DFT results

Within r2SCAN+rVV10, the added Ru atom (originally bonded to 3 Ru) carrying 2 Cl and 2 CO on Ru(0001) carrying one adatom (in-plane supercell area: 1.57 nm2) (remark: a state may be metastable; its electronic state is in doubt) is found to have a net Bader charge on the Ru atom of 0.55 e, an overall QTAIM (Bader) charge of the ligands of -1.79 e, an outward relaxation of the Ru atom of 0.24 Å, a shortest bond length between the Ru atom and the surface of 2.40 Å and a number of bonds still linking the Ru atom to the surface of 3.
A ruthenium atom occupying a tantalum lattice site in ferroelectric lithium metatantalate was studied in r²SCAN, where its Bader charge on Ru for defect charge state q = -3 equals 1.36 e.